{"compound": "GaBNAs", "space_group": "P-6m2", "method": "PBE+D3(BJ)", "bulk modulus B [GPa]": 73}